Calculations on the Si0.09375Ge0.90625/Si0.5625Ge0.4375 heterojunction, (001) orientation, at the in-plane lattice constant of Si0.25Ge0.75 with HSE06 + SOC yield an electron barrier from the first layer into the second of -0.361 eV, a hole barrier from the first layer into the second of 0.353 eV, a theoretical first layer's gap of 0.806 eV and a theoretical second layer's gap of 0.798 eV.

Calculations on the In0.5625Ga0.4375As0.9375P0.0625/In0.3125Al0.6875As0.9375P0.0625 heterojunction, (001) orientation, at the in-plane lattice constant of InP with HSE06 + SOC yield an electron barrier from the first layer into the second of 0.804 eV, a hole barrier from the first layer into the second of 0.268 eV, a theoretical first layer's gap of 0.659 eV and a theoretical second layer's gap of 1.73 eV.

With HSE06 + SOC, we obtain for the In0.5625Ga0.4375As/AlAs heterojunction, (001) orientation, at the in-plane lattice constant of In0.375Al0.625As an electron barrier from the first layer into the second of 0.592 eV, a hole barrier from the first layer into the second of 0.521 eV, a theoretical first layer's gap of 0.625 eV and a theoretical second layer's gap of 1.74 eV.

Calculations on the In0.4375Ga0.5625As/In0.4375Al0.5625As heterojunction, (001) orientation, at the in-plane lattice constant of GaAs with HSE06 + SOC yield an electron barrier from the first layer into the second of 0.566 eV, a hole barrier from the first layer into the second of 0.318 eV, a theoretical first layer's gap of 0.784 eV and a theoretical second layer's gap of 1.67 eV.

With HSE06 + SOC, we obtain for the ZnO/Cd0.25Zn0.75O heterojunction, (0001) orientation, at the in-plane lattice constant of Cd0.25Zn0.75O an electron barrier from the first layer into the second of -0.472 eV, a theoretical first layer's gap of 2.47 eV and a theoretical second layer's gap of 1.91 eV.

Calculations on the In0.625Ga0.375As0.5625P0.4375/In0.3125Al0.6875As0.9375P0.0625 heterojunction, (001) orientation, at the in-plane lattice constant of InP with HSE06 + SOC yield an electron barrier from the first layer into the second of 0.669 eV, a hole barrier from the first layer into the second of 0.148 eV, a theoretical first layer's gap of 0.915 eV and a theoretical second layer's gap of 1.73 eV.

With HSE06 + SOC, we obtain for the In0.8125Ga0.1875As/In0.4375Al0.5625As heterojunction, (001) orientation, at the in-plane lattice constant of InP an electron barrier from the first layer into the second of 0.724 eV, a hole barrier from the first layer into the second of 0.382 eV, a theoretical first layer's gap of 0.421 eV and a theoretical second layer's gap of 1.53 eV.

With HSE06 + SOC, we obtain for the In0.5Al0.125Ga0.375As/In0.5Al0.5As heterojunction, (001) orientation, at the in-plane lattice constant of InP an electron barrier from the first layer into the second of 0.402 eV, a hole barrier from the first layer into the second of 0.203 eV, a theoretical first layer's gap of 0.825 eV and a theoretical second layer's gap of 1.43 eV.